First-principles data

We ran transition-state theory on rev-vdW-DF2//r2SCAN+rVV10 on the reaction O-H* + InMe3 → O-InMe2* + CH4 (InMe3 = trimethylindium) at a full inhibitor layer of aniline (bound by aniline + OH* → C6H6N* + H2O; 4.2 per nm²), less one molecule per cell, on amorphous HfO2 with 6.7 OH/nm² (1.19 nm² periodic slab, gas held at 10 Pa) (remark: not checked against measurements; one patch of a glass that a learned potential made; with estimated vibrations) and found that its log10 of the net turnover frequency in s⁻¹ at 150 °C, neglecting competing reactions is -1.3, its log10 of the net turnover frequency in s⁻¹ at 250 °C, neglecting competing reactions is -1.6 and its log10 of the net turnover frequency in s⁻¹ at 350 °C, neglecting competing reactions is -1.7.